Computed values

PBE run on HfPbGeSiO8 (space group P-1) finished: formation enthalpy = -2.02 eV/atom
PET-OMAD-S (machine-learned potential) run on PTaC2 (space group R3m) finished: formation enthalpy = 0.26 eV/atom
PET-OMat-S (machine-learned potential) run on hafnium tungsten molybdenum nitride Hf5WMo2N8 (space group Pm) finished: formation enthalpy = -1.20 eV/atom
r²SCAN run on ordered Sb2Se2.5S0.5 (space group Pmn21) (remark: doubtful: it includes the strain energy of another functional's geometry) finished: formation enthalpy = -0.27 eV/atom
PBEsol run on Pb7S6Se (space group C2/m) (remark: doubtful: it includes the strain energy of another functional's geometry) finished: formation enthalpy = -0.54 eV/atom
SevenNet-l3i5 (machine-learned potential) run on CdHg4ZnSe3Te3 (space group Cm) finished: formation enthalpy = -0.29 eV/atom
PET-MAD-S 1.6 (machine-learned potential) run on ordered WSe0.25Te1.75 (space group Pm), isolated sheet, 1-layer (remark: doubtful: it includes the strain energy of another functional's geometry) finished: formation enthalpy = -0.14 eV/atom
PBE run on indium gallium aluminum oxide InGaAl2O6 (space group R3) finished: formation enthalpy = -2.26 eV/atom